First-principles data

Mg-Ir-Ag compound Mg3IrAg2 in Cmmm, No. 65 by r2SCAN meta-GGA → shortest Mg–Ir bond length 2.69 Å, shortest Mg–Ag bond length 2.74 Å
potassium actinium iodide (KAc2I7) in Cmmm, No. 65 by r2SCAN+rVV10 → shortest Ac–I bond length 3.23 Å, shortest K–I bond length 4.32 Å
C18H18O2 in P-1, No. 2 by r2SCAN+rVV10 → shortest C–H bond length 1.08 Å, shortest C–O bond length 1.22 Å, distance between nearest carbon atoms 1.39 Å
potassium sodium osmium oxide (K2Na2OsO6) in C2/m, No. 12 by r2SCAN meta-GGA → shortest Os–O bond length 1.85 Å, shortest Na–O bond length 2.33 Å, shortest K–O bond length 2.63 Å
C32H36N8O2Tl2 in P-1, No. 2 by r2SCAN+rVV10 → shortest O–H bond length 0.99 Å, shortest C–H bond length 1.08 Å, distance between nearest nitrogen atoms 1.31 Å, shortest C–N bond length 1.34 Å, distance between nearest carbon atoms 1.39 Å, shortest Tl–C bond length 2.13 Å
Sr6As3O in Cmc21 by r2SCAN+rVV10 → shortest Sr–O bond length 2.36 Å, shortest Sr–As bond length 3.07 Å
Zr-Pd-Al compound ZrPdAl in Pnma, No. 62 by r2SCAN meta-GGA → shortest Pd–Al bond length 2.50 Å, shortest Zr–Al bond length 2.90 Å
V-Fe-Rh compound V4FeRh in P4/mmm, No. 123 by r2SCAN meta-GGA → shortest V–Fe bond length 2.55 Å, distance between nearest vanadium atoms 2.57 Å, shortest V–Rh bond length 2.62 Å
AuSb2P in Pmm2, No. 25 by r2SCAN meta-GGA → shortest Sb–P bond length 2.58 Å, shortest Au–Sb bond length 2.81 Å
CaLa3Fe in Pm-3m by r2SCAN meta-GGA → shortest La–Fe bond length 2.79 Å, shortest Ca–La bond length 3.95 Å
La-Ru-Ga compound LaRuGa2 in Pnma, No. 62 by r2SCAN meta-GGA → shortest Ru–Ga bond length 2.56 Å, shortest La–Ru bond length 2.82 Å
copper nickel selenide (CuNi5Se8) in F-43m, No. 216 by r2SCAN meta-GGA → shortest Ni–Se bond length 2.32 Å, shortest Cu–Se bond length 2.35 Å